crystal & case & functional & remark & energy relative to AbA BcB stacking at 2 V/nm [meV per unit cell] \\
\hline
bilayer WS2 (0° twist, halfway between AbA BcB and AbA CaC) & sites lettered from the bottom, anions in capitals, in an applied vertical field D/ε0, positive upward, atoms held fixed & LDA & not checked against measurements & 16.80 \\